{"compound": "NbCo6Ti5", "space_group": "Cmmm, orthorhombic", "method": "DFT (PBEsol)", "spin polarisation in the vicinity of the Fermi level [%]": 9.88, "maximum site-projected spin moment [μB]": 0.843}
{"compound": "LuVF6", "space_group": "Fm-3m, cubic", "method": "v2-sregTM", "spin polarisation in the vicinity of the Fermi level [%]": 100, "maximum site-projected spin moment [μB]": 1.845}
{"compound": "Hf2VS6", "space_group": "R-3", "system": "at 1 GPa", "method": "vdW-DF2", "spin polarisation in the vicinity of the Fermi level [%]": 95.07, "maximum site-projected spin moment [μB]": 1.208}
{"compound": "FeBiO", "space_group": "R-3m, rhombohedral", "method": "AM05", "remark": "doubtful", "spin polarisation in the vicinity of the Fermi level [%]": -43.38}
{"compound": "Co2Sn3", "space_group": "P-4c2, tetragonal", "system": "(001) in-plane biaxial strain of +2%, no out-of-plane cell relaxation", "method": "DFT (PBEsol)", "remark": "doubtful", "spin polarisation in the vicinity of the Fermi level [%]": -14.17, "maximum site-projected spin moment [μB]": 0.604, "ΔE vs. the undeformed cell [meV atom⁻¹]": 11.36}
{"compound": "MnWP2", "space_group": "P63/mmc, hexagonal", "method": "DFT-LDA", "remark": "doubtful", "spin polarisation in the vicinity of the Fermi level [%]": -14.49}
{"compound": "AgTlRuF6", "space_group": "F-43m, cubic", "method": "DFT (PBEsol)", "spin polarisation in the vicinity of the Fermi level [%]": -100, "maximum site-projected spin moment [μB]": 1.487}
{"compound": "RhAgP2O8", "space_group": "C2/m, monoclinic", "method": "r2SCAN meta-GGA", "spin polarisation in the vicinity of the Fermi level [%]": -22.18, "maximum site-projected spin moment [μB]": 0.440}
{"compound": "CeAu2Sn2", "space_group": "I4/mmm", "method": "r2SCAN meta-GGA", "spin polarisation in the vicinity of the Fermi level [%]": 73.71}
{"compound": "HoFe3B2", "space_group": "P6/mmm, hexagonal", "method": "DFT (PBEsol)", "spin polarisation in the vicinity of the Fermi level [%]": -62.86, "maximum site-projected spin moment [μB]": 3.661}
{"compound": "Mg3CoO6", "space_group": "R-3, rhombohedral", "system": "fixed Mg3IrO6 cell", "method": "DFT (PBEsol)", "spin polarisation in the vicinity of the Fermi level [%]": -77.77, "maximum site-projected spin moment [μB]": 1.422}
{"compound": "Ta2WVTe8", "space_group": "P3m1, trigonal", "method": "rev-vdW-DF2", "spin polarisation in the vicinity of the Fermi level [%]": -5.54, "maximum site-projected spin moment [μB]": 0.892}
{"compound": "Zr2CoAs2", "space_group": "P63/mmc, hexagonal", "method": "MS-PBEl", "remark": "doubtful", "spin polarisation in the vicinity of the Fermi level [%]": -36.79}
{"compound": "Rb3OsO4", "space_group": "I4/mmm, tetragonal", "method": "r2SCAN meta-GGA", "spin polarisation in the vicinity of the Fermi level [%]": 100, "maximum site-projected spin moment [μB]": 0.669}
{"compound": "EuAgSF", "space_group": "P4/nmm, tetragonal", "method": "r2SCAN meta-GGA", "spin polarisation in the vicinity of the Fermi level [%]": 98.24, "maximum site-projected spin moment [μB]": 6.509}
{"compound": "V3TeSe5", "space_group": "Cm", "system": "on the lattice of Ta3TeSe5", "method": "HSE06+D3(BJ)", "spin polarisation in the vicinity of the Fermi level [%]": 25.50, "maximum site-projected spin moment [μB]": 1.699}
{"compound": "PbTi2ZrO6", "space_group": "Fm-3m, cubic", "system": "at 8 gigapascals", "method": "optB86b-vdW", "spin polarisation in the vicinity of the Fermi level [%]": 42.62}
{"compound": "Rb2VBr5", "space_group": "I4mm, tetragonal", "system": "-1.6% [001] uniaxial strain", "method": "WC", "spin polarisation in the vicinity of the Fermi level [%]": 100, "maximum site-projected spin moment [μB]": 1.829}
{"compound": "RbCuScF6", "space_group": "P312", "method": "DFT (PBEsol)", "spin polarisation in the vicinity of the Fermi level [%]": -100, "maximum site-projected spin moment [μB]": 0.746}
{"compound": "MnPd3", "space_group": "P63/mmc", "method": "HSE06 hybrid DFT", "remark": "doubtful", "spin polarisation in the vicinity of the Fermi level [%]": -64.03}
{"compound": "Co2Ga2Se5", "space_group": "P-3m1, trigonal", "system": "at 1.5 gigapascals", "method": "r2SCAN+rVV10", "spin polarisation in the vicinity of the Fermi level [%]": 98.86, "maximum site-projected spin moment [μB]": 1.162}
{"compound": "Gd4SnPTe2", "space_group": "Imma, orthorhombic", "system": "C2/m-type order, 62% pairs of dissimilar atoms", "method": "r2SCAN meta-GGA", "spin polarisation in the vicinity of the Fermi level [%]": -8.36, "maximum site-projected spin moment [μB]": 7.083, "relative energy taking the P2/m atomic ordering with 46% unlike-species pairs as zero [meV atom⁻¹]": 72.91}
{"compound": "Mg2LaSmCu4", "space_group": "P-6m2, hexagonal", "system": "+0.5% [0001] uniaxial strain", "method": "DFT (PBEsol)", "spin polarisation in the vicinity of the Fermi level [%]": 65.26, "maximum site-projected spin moment [μB]": 5.510, "ΔE vs. the undeformed cell [meV atom⁻¹]": 0.026, "longitudinal stress in uniaxial tension (+) or compression (−) [GPa]": 0.110}
{"compound": "MoNi7", "space_group": "Fm-3m, cubic", "system": "(001) in-plane biaxial strain of -1.5%", "method": "DFT (PBEsol)", "spin polarisation in the vicinity of the Fermi level [%]": -24.18, "maximum site-projected spin moment [μB]": 0.612, "ΔE vs. the undeformed cell [meV atom⁻¹]": 4.673, "average of the two in-plane principal stresses (tension taken as positive) [GPa]": -4.525}
{"compound": "Fe2S3", "space_group": "R-3, rhombohedral", "method": "DFT (PBEsol)", "spin polarisation in the vicinity of the Fermi level [%]": -46.12, "maximum site-projected spin moment [μB]": 0.862, "magnetocrystalline anisotropy energy (positive for an easy axis) [meV atom⁻¹]": 0.109, "magneto-crystalline anisotropy energy (MAE) per volume (positive values favour an easy axis) [MJ/m³]": 1.275, "M_orb for the most magnetic atomic species [μB]": 0.049}
{"compound": "Pb3Ni2O5", "space_group": "Cmmm", "method": "r2SCAN+rVV10", "remark": "doubtful", "spin polarisation in the vicinity of the Fermi level [%]": -35.09}
{"compound": "Mo3CrN4", "space_group": "R-3m", "method": "DFT-LDA", "spin polarisation in the vicinity of the Fermi level [%]": 23.55}
{"compound": "MnCo2Ni9", "space_group": "P4/mmm, tetragonal", "system": "at 4 gigapascals", "method": "WC", "spin polarisation in the vicinity of the Fermi level [%]": -58.99, "maximum site-projected spin moment [μB]": 3.288}
{"compound": "EuAgSeF", "space_group": "P4/nmm, tetragonal", "method": "MGGAC", "spin polarisation in the vicinity of the Fermi level [%]": 99.43, "maximum site-projected spin moment [μB]": 6.584}
{"compound": "Cs2KTiF6", "space_group": "Fm-3m, cubic", "system": "(111) in-plane biaxial strain of -0.75%", "method": "MS-PBEl", "spin polarisation in the vicinity of the Fermi level [%]": 100, "maximum site-projected spin moment [μB]": 0.920}
{"compound": "CoNiCl6", "space_group": "P-31m, trigonal", "system": "+1% [0001] uniaxial strain", "method": "rev-vdW-DF2", "spin polarisation in the vicinity of the Fermi level [%]": 98.33, "maximum site-projected spin moment [μB]": 0.741, "ΔE vs. the undeformed cell [meV atom⁻¹]": 0.425, "longitudinal stress in uniaxial tension (+) or compression (−) [GPa]": 0.896}
{"compound": "YFeSn", "space_group": "P4/nmm, tetragonal", "system": "fixed YFeGe cell", "method": "r2SCAN meta-GGA", "spin polarisation in the vicinity of the Fermi level [%]": -41.69, "maximum site-projected spin moment [μB]": 2.574}